Simulation summary

| Compound | Space group | Case | Method | Result |
|---|---|---|---|---|
| Ge5Se6 | C2/m, No. 12 | - | PET-OMat-S (machine-learned potential) | G_H 21.90 GPa; Young's modulus (Voigt–Reuss–Hill average) 54.89 GPa; Hill-averaged Poisson ratio 0.253; polycrystalline longitudinal sound velocity 3.508 km/s; speed of sound (shear waves, polycrystal) 2.016 km/s; elastic Debye temperature θ_D 232.9 K |
| Sr2TlSbO6 | R-3, No. 148 | Tl-site Pb, 1 in 4 | HSE | substitution energy -0.07 eV |
| CaNb2Ir2 | I4/mmm, No. 139 | - | PBEsol+DMFT | largest screened d-shell local moment in the paramagnetic phase 0.061 Bohr magnetons; largest instantaneous d-electron local moment 1.738 Bohr magnetons; effective mass enhancement 1.069 |
| Y2AuAg3(110) surface | P4mm, No. 99 | 7.8 Å film | PET-OMAD-S (machine-learned potential) | specific surface energy 0.97 J m⁻² |